DFT results

According to DD-PBE0 on HSE06 geometries, B on Ga's site next to Cd on Ga's site in wurtzite GaN (space group P63mc) (charge 0, spin 1/2, about C1 symmetry, nucleus: N with 1 B at 1.65 Å and 3 Ga at 2.00 to 2.01 Å, 2.51 Å from the atom with the most spin) has a ¹⁴N Fermi contact hyperfine constant of 12.1 MHz, a ¹⁴N dipolar HFCC A<sub>dip</sub> (A∥ = A<sub>iso</sub> + 2A_dip) of 4.62 MHz, a ¹⁴N NQCC of 1.01 MHz and an atomic spin population (Voronoi partitioning) of 0.086 electrons.

At the DD-PBE0 on HSE06 geometries level, substitutional Ni on the Al site (Ni<sub>Al</sub>) in wurtzite aluminium nitride (charge +1, spin 1, about C3v symmetry, nucleus: N with 4 Al at 1.89 to 1.90 Å, 4.76 Å from the atom with the most spin, mean of 3 alike) (remark: may be spin-contaminated) shows a ¹⁴N Fermi contact hyperfine constant of -0.23 MHz, a ¹⁴N dipolar HFCC A<sub>dip</sub> (A∥ = A<sub>iso</sub> + 2A_dip) of -0.60 MHz, a ¹⁴N NQCC of 0.43 MHz and an atomic spin population (Voronoi partitioning) of -0.023 electrons.

According to HSE06, substitutional Si on the B site next to substitutional O on the N site (Si<sub>B</sub>–O<sub>N</sub>) in hexagonal boron nitride (at the measured lattice, charge -1, spin 1/2, about C1 symmetry, nucleus: N with 3 B at 1.42 to 1.52 Å, 3.12 Å from the atom with the most spin) (remark: this charge is never the stable one) has a ¹⁴N Fermi contact hyperfine constant of 9.66 MHz, a ¹⁴N dipolar HFCC A<sub>dip</sub> (A∥ = A<sub>iso</sub> + 2A_dip) of 1.28 MHz, a ¹⁴N NQCC of -0.63 MHz, an EFG asymmetry (V<sub>xx</sub> − V<sub>yy</sub>)/V<sub>zz</sub> of 0.60, an atomic spin population (Voronoi partitioning) of 0.028 electrons and an atomic s spin population ρ<sub>s</sub> (PAW sphere) of 0.003 electrons.